First-principles data

- monoclinic SnSi2CGe2 [Cm], +2.4% equibiaxial strain in (001), other strain components zero: PBE (remark: doubtful) density of states within about 0.2 eV of the Fermi level 0.153 states/eV per atom
- orthorhombic Fe4Co [Fmmm], -1% uniaxial strain parallel to [010]: PBE density of states within about 0.2 eV of the Fermi level 0.820 states/eV per atom, spin polarisation near the Fermi level 2.20 %, largest spin moment on one atom 2.483 μB, energy relative to the unstrained cell 0.860 meV/atom, uniaxial stress, positive in tension -2.286 GPa
- orthorhombic Au4PbSiP2Bi2 [Amm2]: rSCAN density of states within about 0.2 eV of the Fermi level 0.328 states/eV per atom
- orthorhombic TaNiSi2 [Pmn21], same cell size and shape as HfNiSi2: PBE (remark: doubtful: a control may not isolate what it is meant to, or may not be quite as described) density of states within about 0.2 eV of the Fermi level 0.515 states/eV per atom
- cubic Hg3Bi2 [Pn-3m]: r2SCAN (remark: doubtful) density of states within about 0.2 eV of the Fermi level 0.509 states/eV per atom
- monoclinic ordered HfNiGe0.5Si1.5 [Pm]: TPSS density of states within about 0.2 eV of the Fermi level 0.466 states/eV per atom
- rhombohedral ordered Zr0.25Hf0.75C [R-3m]: PBEsol density of states within about 0.2 eV of the Fermi level 0.145 states/eV per atom
- orthorhombic ordered CoSi0.5Ge0.5 [Pmc21], [100] axis strained by +1.6%, remaining dimensions unchanged: LAK density of states within about 0.2 eV of the Fermi level 0.634 states/eV per atom
- PtSe [F-43m]: SCAN density of states within about 0.2 eV of the Fermi level 0.815 states/eV per atom, mean Fermi velocity 6.791 10⁵ m/s
- tetragonal ScMnBC [P4mm]: rVV10 density of states within about 0.2 eV of the Fermi level 0.669 states/eV per atom, spin polarisation near the Fermi level 14.28 %, largest spin moment on one atom 0.964 μB
- BaPd2P2 [P4/mmm]: PBE density of states within about 0.2 eV of the Fermi level 0.311 states/eV per atom
- orthorhombic SnSi2 [Imma], same cell size and shape as GeSi2: PBEsol (remark: doubtful) density of states within about 0.2 eV of the Fermi level 0.114 states/eV per atom
- orthorhombic ordered Zr0.5Ti0.5Ge [Pmma]: optB86b-vdW density of states within about 0.2 eV of the Fermi level 0.471 states/eV per atom
- Sr3Zr3In2N2 [P-4m2], +2.4% biaxial strain in the (001) plane: PBEsol density of states within about 0.2 eV of the Fermi level 0.645 states/eV per atom, energy relative to the unstrained cell 11.80 meV/atom, mean in-plane stress, positive in tension 3.403 GPa
- rhombohedral antimony [R-3m], (0001) biaxial strain, ε = +0.75%: PW91 (remark: doubtful) density of states within about 0.2 eV of the Fermi level 0.078 states/eV per atom
- rhombohedral SmLa [R-3m]: PBE density of states within about 0.2 eV of the Fermi level 4.414 states/eV per atom, spin polarisation near the Fermi level 64.89 %, largest spin moment on one atom 5.632 μB
- VNbO4 [I-4m2]: PBE density of states within about 0.2 eV of the Fermi level 0.560 states/eV per atom, spin polarisation near the Fermi level 89.62 %, largest spin moment on one atom 1.359 μB
- tetragonal Sr2AlBiO6 [P4/mmm], same cell size and shape as Sr2ScBiO6: PBEsol (remark: doubtful) density of states within about 0.2 eV of the Fermi level 0.156 states/eV per atom
- TaWMoS6, sheet, -1.2% biaxial strain in its plane: PBEsol density of states within about 0.2 eV of the Fermi level 0.406 states/eV per atom, energy relative to the unstrained cell 4.709 meV/atom, mean in-plane stress, positive in tension -2.091 N/m
- trigonal Ge2Al2S5 [P-3m1]: RPBE (remark: doubtful) density of states within about 0.2 eV of the Fermi level 0.032 states/eV per atom
- C15 HfV2 [Fd-3m]: LDA density of states within about 0.2 eV of the Fermi level 2.060 states/eV per atom
- orthorhombic NaAuCl2 [Amm2], same cell size and shape as NaAgCl2: PBE+D4 (remark: doubtful) density of states within about 0.2 eV of the Fermi level 0.034 states/eV per atom
- tetragonal LaTiO2Se [P4/mmm]: PBE density of states within about 0.2 eV of the Fermi level 0.396 states/eV per atom
- rhombohedral ordered SnSi1.5Ge0.5C2 [R3m], pressure: 1.5 GPa: optB88-vdW density of states within about 0.2 eV of the Fermi level 0.180 states/eV per atom
- tetragonal tungsten mononitride [I4/mmm], +2.4% equibiaxial strain in (001), other strain components zero: LDA density of states within about 0.2 eV of the Fermi level 0.502 states/eV per atom, energy relative to the unstrained cell 35.44 meV/atom, mean in-plane stress, positive in tension 18.92 GPa
- tetragonal Sr2HfNbO6 [P4/mmm], +0.75% uniaxial strain parallel to [110]: LDA density of states within about 0.2 eV of the Fermi level 0.243 states/eV per atom, energy relative to the unstrained cell 0.737 meV/atom, uniaxial stress, positive in tension 2.595 GPa
- cubic ordered Ta0.5Nb0.5Cr2 [F-43m], (001) biaxial strain, ε = +1%: PBEsol density of states within about 0.2 eV of the Fermi level 1.026 states/eV per atom, energy relative to the unstrained cell 2.230 meV/atom, mean in-plane stress, positive in tension 2.730 GPa
- hexagonal NbW2CN2 [P-6m2], (0001) biaxial strain, ε = -2.4%: SCAN density of states within about 0.2 eV of the Fermi level 0.266 states/eV per atom
- Ti4C3N [Pm-3m], +1.6% biaxial strain in the (001) plane, other dimensions held: PBEsol density of states within about 0.2 eV of the Fermi level 0.230 states/eV per atom, energy relative to the unstrained cell 10.14 meV/atom, mean in-plane stress, positive in tension 10.17 GPa
- Fe2CoNiB4 [Pm], +3% biaxial strain in the (010) plane, other dimensions held: PBEsol density of states within about 0.2 eV of the Fermi level 0.471 states/eV per atom, spin polarisation near the Fermi level -49.12 %, largest spin moment on one atom 0.883 μB, mean in-plane stress, positive in tension 17.34 GPa
- anti-CdI2-type dititanium oxide: PBEsol density of states within about 0.2 eV of the Fermi level 0.367 states/eV per atom, mean Fermi velocity 3.619 10⁵ m/s, Drude plasma energy (mean over directions) 3.611 eV, Drude plasma energy (in the basal plane) 2.962 eV, Drude plasma energy (along c) 4.644 eV, resistivity times mean free path, ρλ (mean over directions) 16.38 10⁻¹⁶ Ω m²
- HfTiSi4 [F222]: PBEsol density of states within about 0.2 eV of the Fermi level 0.352 states/eV per atom